First-principles data

Formula & Space group & Case & Theory & Remark & Result \\
\hline
rhombohedral Hf$_2$NbMoC$_4$(11-20) & R3m, no. 160 & slab thickness = 4.8 Å & r²SCAN+D3(BJ)+SOC & - & WF 3.83 eV \\
trigonal Hf$_3$Au$_2$CuAl$_3$ & P31m, no. 157 & $\mathrm{Al_{Hf}}^{×}$ center, simulation box of 27 atoms & PBEsol & - & DOS within ~0.4 eV of E$_F$ 0.460 states/eV per atom \\
tetragonal LaMnFeSi$_2$ & I-4m2, no. 119 & $\mathrm{Si_{Mn}}^{×}$ center, simulation box of 25 atoms & r²SCAN & - & DOS within ~0.4 eV of E$_F$ 0.604 states/eV per atom; spin polarization P close to the Fermi level -39.65 %; total spin magnetic moment of the cell 25.77 Bohr magnetons; maximum spin magnetic moment on a single atom 3.420 Bohr magnetons \\
orthorhombic Ca$_2$MgO$_3$(001) & Immm, no. 71 & slab thickness = 14.6 Å & rMS-RPBEl & doubtful: it includes the strain energy of another functional's geometry & surface energy per unit area 1.32 J/m² \\